First-principles data

- N-doped amorphous Ga-Zn-O (one N_O, Ga:Zn = 1:1), charge 0, with N bonded to Ga at 1.91 Å, Ga at 1.95 Å, Zn at 1.97 Å, Zn at 2.43 Å: r2SCAN (remark: a learned potential made the glass) net charge on that N (Bader partitioning) -1.21 e